DFT results

* La2SnI2 (R-3m), Bi substituting for La, 1 in 14: vdW-DF-cx calculated widest gap near the Fermi level 0.279 eV, calculated gap between filled and empty levels 0.279 eV
* Se3 Te4 Y8 Zn1 (R-3m): LDA density of states within about 0.4 eV of the Fermi level 0.472 states/eV per atom
* beta-Y2Si2O7 (C2/m), Sn substituting for Y, 1 in 6: r²SCAN net spin moment of the cell 1 μB, largest spin moment on one atom 0.248 μB
* RbMg4Sb3 (R-3m), neutral Rb interstitial, 32-atom cell: r²SCAN largest shift of a host atom 0.282 Å
* Mg1 Se2 Zr1 (P63/mmc): GGA-PBEsol calculated band gap 0.3 eV
* L12 Ni3Ge, Bi at the Ge position, on 1 of 8 sublattice sites: optB86b-vdW (remark: doubtful: it includes the strain energy of another functional's geometry) substitution energy 2.0 eV
* Cu1 Ir8 (I4/mmm), (110) face, film thickness 17.2 Å: PBEsol+DMFT largest lasting moment of a d shell in the paramagnet 0.011 μB, largest instantaneous moment of a d shell 0.403 μB, mass enhancement of the quasiparticles 1.001
* Sn2Se3 (R-3c), (0001) surface, 13.0 Å film: HSE (remark: doubtful: this k-mesh is coarse for a metal) ionization energy 5.2 eV
* K1 Na2 O3 P1 S1 (Cm), neutral S vacancy, 32-atom supercell, elemental reference states: HSE (remark: doubtful: it includes the strain energy of another functional's geometry) formation energy 3.2 eV
* Pb1 Se2 Sn1 (Cmmm): r²SCAN+rVV10 formation energy -0.6 eV/atom
* Ti2GaC (R-3m), neutral C-on-Ga antisite, 64-atom cell: r²SCAN+SOC density of states within about 0.4 eV of the Fermi level 0.382 states/eV per atom
* N4 W3 Zr3 (C2), (100) face, film thickness 7.8 Å: HSE work function 3.4 eV